With DFT (PBEsol), we obtain for a (101̄0)-oriented PtAu surface [R3̄m, No. 166] (slab thickness = 5.8 Å) a mean density of states in a window of roughly ±0.2 eV centred on EF of 1.028 states/eV per atom.

Calculations on a (0001)-oriented Pt₂Sn₃ surface [P6₃/mmc, No. 194] (slab thickness = 6.5 Å) with DFT-LDA (remark: doubtful) yield a mean density of states in a window of roughly ±0.2 eV centred on EF of 0.454 states/eV per atom.

Calculations on a (110) film of NaBi (film thickness ~12 Å, {100}-oriented with respect to the parent cubic axes) with DFT-LDA (remark: doubtful) yield a mean density of states in a window of roughly ±0.2 eV centred on EF of 0.611 states/eV per atom.

With DFT (PBEsol), we obtain for TiV₃Al₂C₂ [P3m1, No. 156] a mean density of states in a window of roughly ±0.2 eV centred on EF of 0.485 states/eV per atom, a Voigt–Reuss–Hill shear modulus of 134.1 GPa, a Hill-averaged Young's modulus of 320.1 GPa, a single-crystal elastic constant C11 of 345.6 GPa, a single-crystal elastic constant C12 of 81.49 GPa and a single-crystal elastic constant C13 of 96.41 GPa.